Simulation summary

Task: estimate the HSE06 hybrid DFT result for the Cu(In) defect in bixbyite In2O3 in Ia-3, No. 206 (charge 0, spin 1, on the In site with 6 O at a mean 2.18 Å, about S6 symmetry, nucleus: In with 6 O at 2.13 to 2.24 Å, 3.81 Å from the atom with the most spin, mean of 6 alike) (remark: the isotropic part lacks core polarization).
Answer: principal ¹¹⁵In hyperfine coupling constant of smallest magnitude -11.9 MHz, intermediate-magnitude principal value of the ¹¹⁵In hyperfine tensor -15.5 MHz and A(¹¹⁵In) principal value (largest in magnitude) -15.7 MHz

Q: What does HSE06 hybrid DFT give for the N(i) defect in Ga1 In1 O4 Zn1 in P2/m, No. 10 (Ga and Zn ordered in rows, charge +2, spin 1/2, about Cs symmetry, nucleus: In with 6 O at 2.11 to 2.23 Å, 4.46 Å from the atom with the most spin, mean of 2 alike) (remark: the isotropic part lacks core polarization)?
A: The principal ¹¹⁵In hyperfine coupling constant of smallest magnitude is 3.48 MHz, the intermediate-magnitude principal value of the ¹¹⁵In hyperfine tensor is 3.62 MHz and the A(¹¹⁵In) principal value (largest in magnitude) is 5.05 MHz.